DFT results

Task: estimate the GGA-PBEsol result for Sc₅In₂N₇ (No. 12) (C2/m order with 48% unlike pairs).
Answer: E_f -1.42 eV per atom

Task: estimate the MACE-MPA-0+D3(BJ) (machine-learned potential) result for ordered Hf₀.₇₅Ti₀.₂₅O₂ (No. 166) (at 4 GPa).
Answer: average volume per atom 10.2 Å³ per atom